Simulation summary

formula, space group, system, theory, remark, "vertical optical emission energy, defect to valence band, charge 0 before capture [eV]", "E_opt (vertical), hole photoionization to the valence band from charge +1 [eV]"
monoclinic HfO2, P21/c, "interstitial Au, net spin 0 μB at charge +1 and 1 μB at charge 0", DD-r2SCAN, one charge is never the lowest (negative U); the host also self-traps holes; such values missed their lab check, 3.32, 5.79